DFT results

## bare m-ZrO₂(1̄11) surface, S atom (bonded to 6 F) of intact adsorbed SF6, coverage 0.75 per nm²
r²SCAN ΔSCF on r²SCAN+rVV10 geometries results
remark: its lab check passed, but had no case like this; less sure, as electrons probably drifted into a level that the hole pulls down; functionals disagree widely
E_B(S 2p3/2) (adsorbate-free surface E_vac = 0, calibrated to one experimental line): 178.66 eV

## surface reaction AlH₃F* → AlH₃* + F* on aluminum-terminated D023-ZrAl₃(110)
r²SCAN+rVV10//rev-vdW-DF2 results
remark: the same calculation in rev-vdW-DF2 missed its lab check
E_TS − E_IS, with the adsorbed reactant as initial state: 0.20 eV

## normal Si-O bond in the near-interface region of SiO₂ on Si-strained Si₀.₇₅Ge₀.₂₅(001), 0.8 Å into the amorphous SiO2 from interface 1, total charge 0, reaction: Si-O + H2O → Si-OH + H-O
DFT (r2SCAN) results
remark: one path at one site in one model; the bonds that change differ from those named; only H's modes are counted, with one too many at the saddle; not checked against measurements
ZPE correction to the forward barrier (H): -0.077 eV
ΔE_ZPE‡ (forward, D): -0.054 eV
ZPE correction to the reverse activation energy (H): -0.070 eV
ΔZPE of the reverse barrier with deuterium: -0.049 eV
zero-point energy correction to the reaction energy, with hydrogen: -0.007 eV
reaction ZPE change, products minus reactants, with D: -0.005 eV

## Mg3CdTe4 [P-43m], Au on Mg's site, an ordered alloy, with chemical potentials relative to the elements of 0 eV for Au and 0 eV for Mg
r²SCAN+rVV10 with HSE06 band edges + a polaron self-interaction correction results
remark: not checked against measurements
charge-state 0 formation energy (E_F at the VB maximum): 3.00 eV

## polar orthorhombic (Pca21) Hf₀.₅Zr₀.₅O₂ with Y on 3.12% of the cation sites and H on 1.56% of the anion sites, stress-free, one quasi-random Zr16Hf15YO63H cell, uniform polarization reversal with oxygen crossing the cation planes, through Pbcm
r²SCAN+rVV10 results
volume per cation at the transition state: 32.83 Å^3
theoretical band-gap energy (at the transition state): 4.68 eV

## first transition state for cleavage of the Si–O bond in the SiO₂ cluster model Si(OH)₂F-OSiH₃ by HF₂⁻ in aqueous solution, 4 further explicit waters, etchant at 1 mol/L, associative path; at this point: Si-F forms
B3LYP-D4/C-PCM results
Si–O_LG distance (LG: leaving group): 1.633 Å
magnitude of the imaginary frequency ν‡: 154 cm-1
Si-F distance (forming bond): 2.311 Å
angle of the bond being formed to the leaving-group bond: 81 °

## unmodified nickel (111), ordered monolayer of the alcohol C4H10O (R-OH → RO* + ½ H2, R = butyl), 4.81 molecules per nm², 1 per cell
r²SCAN+rVV10 on rev-vdW-DF2 geometries results
remark: not checked against measurements; uncertain by about 0.2 μB
change in slab spin moment due to the molecular overlayer (ferromagnetic state): -0.2 μB per molecule

## polar orthorhombic HfO₂ with Ce substituting for 12.5% of the cations, (111) film at -2% biaxial strain, one quasi-random Hf28Ce4O64 cell, lowest unconstrained path found for polarization reversal in 32 formula units
HSE06 on r²SCAN+rVV10 geometries results
remark: the saddle is unconfirmed
theoretical band-gap energy (at the transition state): 4.02 eV

## HfZrO4 [Pc], Al on Zr's site next to Y on Hf's site, polar orthorhombic phase, Hf and Zr in alternate (001) planes, charge 0, atom: Al with 6 O at 1.84 to 2.08 Å, part of the defect
DFT (r2SCAN) results
Al Bader charge q (ground state): 2.51 e

## amorphous oxide with a metal composition of In:Ga:Zn = 4:1:1, In atom (bonded to 5 O; 3.17 Å from the defect) at an O vacancy holding two H (charge 0; as two H on metals; the missing O was bonded to 4 In; nearest metals In at 2.1 Å, In at 2.2 Å, In at 2.3 Å, In at 2.4 Å and Ga at 3.2 Å)
DFT (r2SCAN) results
remark: not checked against measurements; a learned potential made the glass; with the core hole its sign may differ
In 1s XPS binding energy shift (initial-state approximation) referenced to the mean of all In sites in the defect-free film: -0.31 eV
initial-state chemical shift of the In 1s XPS binding energy from the same atom's defect-free value: 0.12 eV

## fluorinated wurtzite ZnO(10-10), with 11.9 F per nm², C atom (bonded to 3 H and C) of intact adsorbed EtSH, coverage 0.75 per nm²
HSE06 ΔSCF on r²SCAN+rVV10 geometries results
remark: its lab check passed, but had no case like this; the surface is metastable, as it has a lower form; a bond of the surface opens
E_B(C 1s) (adsorbate-free surface E_vac = 0, calibrated to one experimental line): 291.53 eV

## the reaction MoO2* → MoO* + O* on Mo(110) precovered with 7.1 C per nm², 1.12 nm² cell
harmonic transition-state theory on r²SCAN+rVV10//rev-vdW-DF2 results
remark: the same calculation in rev-vdW-DF2 missed its lab check on clean surfaces' barriers; the surface itself rearranges; the layer has a lower arrangement that the search missed; the search may have missed a lower arrangement of the layer; may include a further rebuilding of the surface
decadic logarithm of the forward rate coefficient in s⁻¹ at 200 °C: -2.2
decadic logarithm of the forward rate coefficient in s⁻¹ at 300 °C: 0.5
decadic logarithm of the forward rate coefficient in s⁻¹ at 400 °C: 2.4